DFT results

titanium trialuminide (TiAl3) (space group I4/mmm), I at a vacancy trap on the Al sublattice, most favorable of the nonequivalent Al sites, I surrounded by 4 Ti and 8 Al atoms / r²SCAN (remark: not checked against measurements; the lowest interstitial has a host atom off its site, which may take a high barrier to reach; a lower, broken-up form of the interstitial isn't counted; includes the vacancy's move to another kind of site) / E_b of interstitial I to the vacancy (no ZPE, E_b > 0 for attraction) 5.44 eV / E_bind(I_i–vacancy) incl. ZPE (attraction positive) 5.44 eV
germanium (Ge), B–O complex (B_Ge–O_i), at the measured lattice, charge -1, C1 but nearly Cs symmetry, local vibrational mode: the 2nd highest of 5, shared by the defect's O and B / r²SCAN / ω_harm 593 cm-1 / vibrational wavenumber in the harmonic approximation using a cell with 64 sites and a single k point 584 cm-1 / harmonic local-mode frequency with boron-10 substituted for the defect's boron-11 atom 604 cm-1 / harmonic LVM frequency with the defect's ¹⁶O replaced by ¹⁸O 578 cm-1
Rh(CH2CHCH2)3* → Rh(CH2CHCH2)2(CH2CHCH)* + H* on Rh(211) with 11.2 × 10¹⁴ H atoms/cm² present beforehand, in-plane cell area 1.78 nm² / rev-vdW-DF2 (remark: this method missed its lab check on clean surfaces' barriers; any barrier to entering the layer is left out; only an estimate, as no saddle converged) / transition-state energy referenced to the vapour-phase reactant -2.26 eV
HfO2 (polar orthorhombic Pca2₁) doped with Tb on 6.25% of the cation sublattice and charge-balanced by vacancies on 1.56% of O sites, zero stress, single Hf30Tb2O63 SQS, homogeneous polarization switching via the tetragonal phase / r2SCAN+rVV10 (remark: this method missed its lab check; the tetragonal structure is distorted; real films switch at far lower fields) / intrinsic coercive field for forward switching, from the steepest slope of the energy path 16.5 MV/cm / intrinsic E_c from the steepest slope of the path (backward) 12.2 MV/cm
bixbyite Y2O3(111), initially bare, in which S has replaced 6.2 O nm⁻², reaction O(surface) + H2S(g) → S(surface) + H2O(g), surface area of 1.94 nm² per cell / RPBE//r2SCAN+rVV10 (remark: not checked against measurements; a rebuilt layer, which a real surface needn't reach) / mean reaction energy between zero coverage and this coverage 0.16 eV / coverage-averaged reaction energy, 4.6 nm⁻² → this coverage 0.28 eV
α-cristobalite SiO2(101) at a hydroxyl coverage of 4.9 nm⁻² (one OH per silanol Si), reaction Ga-O-H* + Zr(NMe2)4 → Ga-O-Zr(NMe2)3* + HNMe2 (next cycle's ligand exchange; following O-H* + GaMe3 → O-GaMe2* + CH4 and then O-GaMe2* + H2O → O-GaMe(OH)* + CH4 and then O-GaMe(OH)* + H2O → O-Ga(OH)2* + CH4; the grafted Ga is bonded to one O and one OH of the surface), in-plane supercell area of 1.63 nm² / transition-state theory on RPBE//r2SCAN+rVV10 (remark: r2SCAN+rVV10 missed its lab check on barriers; a lower path may exist; other bonds change too; the starting surface has a lower form) / common logarithm of the rate coefficient in s⁻¹ for reaction from the adsorbed state at T = 100 °C 8.7 / common logarithm of the rate coefficient in s⁻¹ for reaction from the adsorbed state at T = 200 °C 9.7 / common logarithm of the rate coefficient in s⁻¹ for reaction from the adsorbed state at T = 300 °C 10.3 / common logarithm of the rate coefficient in s⁻¹ for reaction from the adsorbed state at T = 400 °C 10.7
CH4 on the clean SrO-terminated tetragonal SrTiO3(001) surface, molecular adsorbate, areal density 0.83 nm⁻² / rev-vdW-DF2//r2SCAN+rVV10 (remark: the real surface's reconstruction is left out) / ΔE_ads (negative means binding) -0.19 eV
baddeleyite-type hafnium oxide, Sc–vacancy complex (ScHf–VO), 4-fold Hf-coordinated O site, mean distance 2.20 Å, total magnetic moment 0 μB for q = -1 and 1 μB for q = -2 / r²SCAN (remark: the pair isn't bound at some charges; one charge would lose its carrier to a band; from an extrapolated curve; such values missed their lab check) / lattice relaxation energy in charge state -2, starting from the relaxed structure of charge state -1 0.58 eV / Huang–Rhys factor on the q = -2 potential energy surface, starting from the q = -1 structure 15
hafnium (Hf) (space group P6_3/mmc), Co_Hf at the (0001) I2 stacking fault / r²SCAN / m_Co at the fault-plane nearest site 1.97 μ_B / magnetic moment of the cobalt atom at a site remote from the fault plane 1.64 μ_B
non-crystalline ZnSnO3, one H2O molecule / rev-vdW-DF2 on r2SCAN+rVV10 geometries (remark: not checked against measurements; a learned potential made the glass; for the intact gas, which may also react with the glass; in some cells the energy may include a settling of the glass, or a lower site may be missing) / E(host + gas) − E(host) − E(free gas) at the most stable site (median of 3 cells) -0.38 eV
Al3GaP4 (space group P-43m), Pd incorporated on the Ga sublattice (PdGa), chemically ordered alloy / HSE06 (remark: less sure for a partly filled d or f shell) / (+1/0) thermodynamic transition level above the valence band edge 0.39 eV / (+1/0) thermodynamic transition level below the conduction band edge 1.91 eV / (0/−1) thermodynamic transition level above the valence band edge 1.03 eV / (0/−1) thermodynamic transition level below the conduction band edge 1.28 eV / (−1/−2) thermodynamic transition level above the valence band edge 1.83 eV / (−1/−2) thermodynamic transition level below the conduction band edge 0.48 eV
tantalum (Ta) (space group Im-3m), Ti randomly substituted for Ta, 12.0 defects per 100 lattice sites, static lattice, directionally averaged / LDA + Kubo-Greenwood on PBEsol geometries (remark: spin-orbit coupling, which is left out, would probably raise it) / residual resistivity ρ_0 7.0 μΩ cm / ratio of residual resistivity ρ_0 to defect content 0.58 μΩ cm per % of sites
the reaction C2H6* → C2H5* + H* on Si/Ti-terminated C54-TiSi2(131) (axes a < b < c) / optB88-vdW//rev-vdW-DF2 (remark: not checked against measurements) / ΔE_rxn (species adsorbed separately) 0.29 eV
*CF2O → *CFO + *F over Pt(111) / RPBE//rev-vdW-DF2 (remark: not checked against measurements) / ΔE_rxn (species adsorbed separately) 0.29 eV
reaction Si2H6* → 2 SiH3* on Ni/Si-terminated NiSi(111) precovered with 1.9 acac per nm², 1.54 nm² cell, acac: acetylacetonate / harmonic transition-state theory on rev-vdW-DF2 (remark: this method missed its lab check on clean surfaces' barriers; the path may rise further; only an estimate, as no saddle converged) / log10(k_f/s⁻¹) at 200 °C 6.2 / log10(k_f/s⁻¹) at 300 °C 6.9 / log10(k_f/s⁻¹) at 400 °C 7.4 / 300 °C reverse rate constant per site at unit coverages, log10(k/s⁻¹) -1.9 / log10 γ (reaction probability per gas-phase collision with the surface, no blocking by the layer, 300 °C) -4.6
oxygen vacancy near the HfSiO4/Si(001) interface, 0.4 Å into the amorphous HfSiO4 from interface 1, the upper (001) face of Si against HfSiO4, total charge 0, reaction: the O vacancy + H2 → 2 H on its cations / r2SCAN + harmonic transition-state theory (remark: one path at one site in one model; only H's modes are counted; no tunnelling; not checked against measurements) / ratio of forward rate constants for H and D, k_f(H)/k_f(D), at 125 °C 2.8 / ratio of forward rate constants for H and D, k_f(H)/k_f(D), at 400 °C 2.3 / deuterium kinetic isotope effect (k_H/k_D) for the backward reaction at 125 °C 1.7 / deuterium kinetic isotope effect (k_H/k_D) for the backward reaction at 400 °C 1.6